First-principles data

| Crystal | Space group | Case | Theory | Remark | γ_surf [J m-2] |
|---|---|---|---|---|---|
| Al2S3 (0001) surface | R-3m | - | r2SCAN+rVV10 | - | 0.14 |
| B6Ni21Ti2 (110) surface | Fm-3m | - | r²SCAN | - | 2.67 |
| PtZn4 (110) surface | I4/m | - | r²SCAN | - | 1.27 |
| silver subfluoride (Ag2F) | - | (01-12) surface | r2SCAN+rVV10 | - | 0.94 |
| GaHf4N2 (001) surface | Cmcm | - | PBEsol | - | 2.20 |
| Ca3HfO9Si2 (10-2) surface | P2_1/c | - | r²SCAN | - | 0.92 |
| IrSiY (100) surface | P2_13 | - | r²SCAN | - | 1.72 |
| ScNi12Sn3 | P4/mmm | (114) surface | r²SCAN | - | 1.64 |
| Ca35N12TaTe18 (1-11) surface | P1 | - | r2SCAN+rVV10 | - | 0.80 |
| Al2La4O9 (11-1) surface | P2_1/c | - | r²SCAN | - | 1.10 |
| NbW4 (310) surface | C2/m | - | r²SCAN | - | 3.51 |
| N3Ti4 (10-14) surface | R-3m | - | r²SCAN | - | 2.20 |
| ScZrN2 | P4/mmm | (001) surface | r²SCAN | - | 1.56 |
| LaSb (001) surface | P4/mmm | - | r2SCAN+rVV10 | - | 0.74 |
| NiHf15O32 | P1 | (111) surface, no spin | r²SCAN | may be polar | 1.36 |
| La2O5Zn2 (11-2) surface | Cc | - | r²SCAN | - | 0.96 |
| Ba4Nb2O9 (10-11) surface | P6_3/m | - | r²SCAN | perhaps lowered by a distortion | 0.87 |
| NSb2Zr6 (102) surface | Amm2 | - | r²SCAN | - | 1.05 |
| Al2Y (211) surface | Fd-3m | - | r²SCAN | - | 1.43 |
| ordered ZnSe0.75S0.25 (331) surface | P-43m | - | r²SCAN | - | 0.60 |
| I4LiY (001) surface | P2/m | - | r2SCAN+D4 | - | 0.07 |
| Mo4Nb2W3 (103) surface | I4/mmm | - | r²SCAN | - | 3.49 |
| PbMg7Cd24Te32 | Fmm2 | (113) surface | r²SCAN | - | 0.39 |
| GeNaZn (10-2) surface | P2_1/c | - | r²SCAN | - | 0.58 |